Simulation summary

Calculations on KIBr<sub>2</sub> (R-3m) with r²SCAN yield a CBM effective mass of 0.72 mₑ.

Calculations on SnSSe (Ima2) with rVV10 yield a CBM effective mass of 0.55 mₑ.

Calculations on In<sub>2</sub>AlP<sub>2</sub>As (P3m1) with HSE06 yield a CBM effective mass of 0.11 mₑ.

With HSE06, we obtain for RbAlBiH (P3m1) a CBM effective mass of 0.08 mₑ.

Calculations on CH<sub>2</sub>ClI (Pna2<sub>1</sub>) (at a pressure of 4 GPa) with PBEsol+D3(BJ) yield a CBM effective mass of 1.14 mₑ.

Calculations on cinnabar-type HgO (+1.5% (10-10) biaxial strain) with PBEsol+D3 (remark: doubtful: the k-points may have missed a band edge, or a crossing of bands) yield a CBM effective mass of 2.19 mₑ.

With rev-vdW-DF2, we obtain for CB<sub>4</sub>Cl<sub>6</sub>O (R3m) a CBM effective mass of 3.28 mₑ.

Calculations on MgPb<sub>2</sub>ZnTe<sub>4</sub> (I-4) with PBEsol yield a CBM effective mass of 0.43 mₑ.

Calculations on Na<sub>2</sub>Al<sub>2</sub>SeS<sub>3</sub> (C2) with HSE06 yield a CBM effective mass of 0.28 mₑ.

With PBEsol, we obtain for CuAlSe2 (P42/m) a CBM effective mass of 0.48 mₑ.

With PBEsol, we obtain for ZnAl<sub>4</sub>Sb<sub>4</sub>S (R3m) a CBM effective mass of 0.13 mₑ.

Calculations on NaAg<sub>2</sub>AlF<sub>6</sub> (Fm-3m) (at a pressure of 4.5 GPa) with PBEsol yield a CBM effective mass of 0.45 mₑ.

With r²SCAN, we obtain for Cu<sub>3</sub>TaS<sub>3</sub>Te (R3m) (uniaxial strain ∥ [1-100]: +2%) a CBM effective mass of 1.13 mₑ.

Calculations on C<sub>6</sub>H<sub>4</sub>BrNO (P2<sub>1</sub>) (at a pressure of 8 GPa) with r²SCAN+D3(BJ) yield a CBM effective mass of 3.08 mₑ.

Calculations on SiCl<sub>3</sub> (R-3) (-0.8% (0001) biaxial strain) with optB88-vdW (remark: doubtful) yield a CBM effective mass of 1.57 mₑ.

Calculations on ScGeTaO<sub>6</sub> (P4<sub>2</sub>nm) with mBJ yield a CBM effective mass of 1.72 mₑ.

Calculations on MgO (Pm-3m) (at a pressure of 16 GPa) with LMBJ yield a CBM effective mass of 0.39 mₑ.

With LDA, we obtain for Al<sub>2</sub>Se<sub>3</sub>S<sub>2</sub> (Cm) (same cell size and shape as Ga<sub>2</sub>Se<sub>3</sub>S<sub>2</sub>) a CBM effective mass of 0.68 mₑ.

With r²SCAN, we obtain for BeCdHgTe<sub>3</sub> (Cm) a CBM effective mass of 0.10 mₑ.

With r²SCAN, we obtain for NaAu3ZrTe4 (P-42m) (-1.2% biaxial strain in the (100) plane) a CBM effective mass of 0.50 mₑ.

Calculations on Sr<sub>2</sub>Zr<sub>3</sub>O<sub>8</sub> (C2/m) (at a pressure of 4 GPa) with HSE06 yield a CBM effective mass of 1.17 mₑ.

Calculations on Pb5GeO8 (P-1) with r²SCAN+rVV10 (remark: doubtful) yield a CBM effective mass of 1.36 mₑ.

With rSCAN, we obtain for InBiSe<sub>2</sub> (R3m) (uniaxial strain ∥ [1-100]: +1.5%, transverse dimensions constant) a CBM effective mass of 0.25 mₑ.

Calculations on C<sub>10</sub>H<sub>8</sub>Br<sub>2</sub>F<sub>2</sub>N<sub>2</sub>Pd (P-1) (at a pressure of 0.5 GPa) with r²SCAN+rVV10 yield a CBM effective mass of 1.89 mₑ.